Compound	Space group	System	Method	Remark	Result
HfZr₂SnO₈	Pmm2	-	PBEsol	-	average volume per atom 11.2 Å^3/atom
FePtSb	P6̄2m	-	PBEsol	-	calculated band gap 0.00 eV
TiSiO4	Cc	-	rigid-ion Morse (force field)	without LO-TO splitting	highest optical phonon frequency at Γ 1019 1/cm
MoReS3Se	P3m1	+0.5% biaxial strain in the (0001) plane	r2SCAN+SOC	-	electronic density of states near the Fermi level (within about 0.2 eV) 0.423 states/eV per atom